DFT results

## AlAsSe (Pm)
r²SCAN+rVV10 results
shear modulus μ: 15 GPa
E-modulus: 39 GPa

## CrNb4V2SiO20 (P-4)
r²SCAN+rVV10 results
shear modulus μ: 52 GPa
E-modulus: 118 GPa

## AgMg2InS4 (I-42m)
r²SCAN+rVV10 results
shear modulus μ: 17 GPa
E-modulus: 46 GPa

## Y₃CTe (Pm3̄m)
r²SCAN+rVV10 results
shear modulus μ: 47 GPa
E-modulus: 118 GPa